DFT results

Ba2Ir4In13 (Cmc21) was studied in DFT-r2SCAN, where its mean Bader charge (Ba) equals 1.21 e, its mean Bader charge (Ir) equals -1.33 e and its mean Bader charge (In) equals 0.22 e.
Nb5VIr2 (P-4m2) was studied in DFT-r2SCAN, where its mean Bader charge (Nb) equals 0.76 e, its mean Bader charge (V) equals 0.78 e and its mean Bader charge (Ir) equals -2.29 e.
Within DFT-r2SCAN, Ca2MgGa6 (P-3m1) is found to have a mean Bader charge (Ca) of 1.35 e, a mean Bader charge (Mg) of 1.46 e and a mean Bader charge (Ga) of -0.69 e.
Cu4OF6 (P42/nmc) was studied in r²SCAN+U, where its mean Bader charge (Cu) equals 1.41 e, its mean Bader charge (O) equals -1.16 e and its mean Bader charge (F) equals -0.75 e.
Within DFT-r2SCAN, ScHf2InC (P4/mmm, no. 123) is found to have a mean Bader charge (Sc) of 1.50 e, a mean Bader charge (Hf) of 1.32 e, a mean Bader charge (In) of -1.71 e and a mean Bader charge (C) of -2.43 e.
Cr2FeIr3 (Cmmm, no. 65) was studied in DFT-r2SCAN, where its mean Bader charge (Cr) equals 0.99 e, its mean Bader charge (Fe) equals 0.63 e and its mean Bader charge (Ir) equals -0.87 e.
Rh3PdPt12 (P4/mmm, no. 123) was studied in DFT-r2SCAN, where its mean Bader charge (Rh) equals 0.30 e, its mean Bader charge (Pd) equals 0.17 e and its mean Bader charge (Pt) equals -0.09 e.
Within DFT-r2SCAN, RhPtZnAl (P4mm, no. 99) is found to have a mean Bader charge (Rh) of -1.28 e, a mean Bader charge (Pt) of -1.43 e, a mean Bader charge (Zn) of 0.55 e and a mean Bader charge (Al) of 2.16 e.
Ti8Al2C3N3 (P-3m1, no. 164) was studied in DFT-r2SCAN, where its mean Bader charge (Ti) equals 1.61 e, its mean Bader charge (Al) equals -0.81 e, its mean Bader charge (C) equals -1.89 e and its mean Bader charge (N) equals -1.86 e.
SrLaAu2 (Amm2, no. 38) was studied in DFT-r2SCAN, where its mean Bader charge (Sr) equals 1.35 e, its mean Bader charge (La) equals 1.48 e and its mean Bader charge (Au) equals -1.42 e.
Within DFT-r2SCAN, RhPt3Sn4 (P2/m, no. 10) is found to have a mean Bader charge (Rh) of -0.66 e, a mean Bader charge (Pt) of -0.94 e and a mean Bader charge (Sn) of 0.87 e.
Within DFT-r2SCAN, EuAu2 (Imma, no. 74) is found to have a mean Bader charge (Eu) of 1.43 e and a mean Bader charge (Au) of -0.71 e.
Within DFT-r2SCAN, Ba2Hf7O16 (R-3, no. 148) is found to have a mean Bader charge (Ba) of 1.56 e, a mean Bader charge (Hf) of 2.72 e and a mean Bader charge (O) of -1.39 e.
Within DFT-r2SCAN, AcCd (Pm-3m, no. 221) is found to have a mean Bader charge (Ac) of 1.24 e and a mean Bader charge (Cd) of -1.24 e.
LaHf4N6 (Cmcm, no. 63) was studied in DFT-r2SCAN, where its mean Bader charge (La) equals 1.84 e, its mean Bader charge (Hf) equals 2.30 e and its mean Bader charge (N) equals -1.84 e.
Cs2OsBr2F4 (Fmmm) was studied in r²SCAN+rVV10, where its mean Bader charge (Cs) equals 0.90 e, its mean Bader charge (Os) equals 1.94 e, its mean Bader charge (Br) equals -0.47 e and its mean Bader charge (F) equals -0.70 e.